Computed values

We ran r2SCAN+rVV10 on Ba3GeP4 in Pnma and found that its Bader partial charge averaged over Ba sites is 1.32 e, its Bader partial charge averaged over Ge sites is 0.55 e and its Bader partial charge averaged over P sites is -1.13 e.
We ran r2SCAN+rVV10 on Ag2SnSe3 in Imm2 and found that its ρ is 5.78 g/cc. When Ag2SnSe3 (cubic) is measured, the density is 7.02 g/cm³ (synthesized at 6.5 GPa and 1000 C).
When Li2AgSiF8 in Cmmm is calculated with r2SCAN, the computed direct band gap is 1.34 eV.
When KTlH2Cl4 in I422 is calculated with HSE06, the computed direct band gap is 5.11 eV, the computed band gap including spin-orbit coupling is 4.47 eV and the computed smallest direct gap including spin–orbit coupling (SOC) is 4.58 eV.
We ran r2SCAN+rVV10 on C20H16 in P-1 and found that its CBM effective mass is 16.00 m₀.
When SrFeO3 in C2221 is calculated with r2SCAN+U, the largest sphere-integrated spin magnetisation is 3.31 μ_B, the avg. spin splitting (VBM − 1 eV to VBM) is 0.016 eV, the average spin splitting in the lowest 1 eV of unoccupied states is 0.020 eV and the energy difference E_non-AM − EAM between the most stable non-altermagnetic and altermagnetic orders is 6.8 meV per magnetic atom. In experiments on SrFeO3 (cubic perovskite, Pm-3m), the ordered moment is 2.7 μB (for Fe, spiral order, near-stoichiometric oxygen).
We ran r2SCAN on SrCaRu2Si4 in Pm and found that its Sr 4d PDOS at EF (states/eV/Sr atom) is 0.35, its Ca 3d PDOS at EF (states/eV/Ca atom) is 0.30, its Ru 4d PDOS at EF (states/eV/Ru atom) is 0.58 and its Si 3p PDOS at EF (states/eV/Si atom) is 0.22.
When BaCaPdAl in R3m is calculated with r2SCAN+rVV10, the real part of the dielectric constant at a wavelength of 633 nm is -9.6 and the imaginary part of the dielectric constant at a wavelength of 633 nm is 7.1.
When Bi2TeSCl2 in P3m1 is calculated with r2SCAN+rVV10 shifted to the HSE06 gap, the refractive index perpendicular to the c axis at 589 nm is 3.33 and the RI at 589 nm (along c) is 2.86.
When C6H15NO2 in P-1 is calculated with r2SCAN+rVV10, the mean C Bader volume is 8.6 Å3, the mean H Bader volume is 6.0 Å3, the mean O Bader volume is 16.9 Å3 and the mean N Bader volume is 13.4 Å3.
When ErPd2Si in Pnma is calculated with r2SCAN, the bulk modulus K is 142 GPa.
When Sr3Pd2Sb4 in C2/m is calculated with r2SCAN+rVV10, the R at λ = 450 nm is 42 %, the R at λ = 550 nm is 41 %, the R at λ = 633 nm is 46 % and the R at λ = 650 nm is 47 %.
When ScZr2Pd9 in P4/mmm is calculated with r2SCAN, the heat of formation is -0.9 eV atom⁻¹.
When Zn2Mn3O8 in Pmn21 is calculated with r2SCAN+U shifted to the HSE06 gap, the long-wavelength index of refraction is 2.37, the high-frequency dielectric constant is 5.61, the optical constant n at 589 nm is 2.49, the optical birefringence (λ → ∞) is 0.190, the optical anisotropy Δn (589 nm) is 0.222 and the Abbe number Vd is 14.
When K2PbBeBr6 in R3 is calculated with r2SCAN+SOC, the magnitude of the valence-band spin splitting is 30 meV, the spin-splitting parameter α of the valence band is 0.13 eV Å, the conduction-band spin splitting is 24 meV and the CB spin-splitting coefficient α is 0.19 eV Å.
We ran r2SCAN on LaAu9In2 in R-3m and found that its principal EFG component Vzz at the La site is 12.0 ×10²¹ V/m², its asymmetry parameter of the electric field gradient at La is 0.00, its La quadrupolar coupling magnitude is 59.8 MHz, its highest nuclear quadrupole resonance frequency of lanthanum is 12.8 MHz, its principal EFG component Vzz at the In site is -1.77 ×10²¹ V/m² and its asymmetry parameter of the electric field gradient at In is 0.00.